crystal & space group & theory & mean atomic volume [Å^3/atom] \\
\hline
Ti2Ge & P-62m & r2SCAN & 16.2 \\
Cu$_3$SiO$_4$ & I$\bar{4}$2m & r²SCAN+U & 11.1 \\
CdSn2GeSe4 & R3m & r2SCAN & 27.3 \\
BiRhSe & Pbca & r²SCAN+rVV10 & 21.4 \\
RbBa4Zr4N8F & P4/nmm & r2SCAN & 18.9 \\
LuZrCo$_4$ & F$\bar{4}$3m & r2SCAN & 14.2 \\
W$_2$MoAl$_2$Si$_4$ & C222 & r2SCAN & 13.9 \\
Li$_2$Nb$_5$Pd & P4/nmm & r2SCAN & 17.5 \\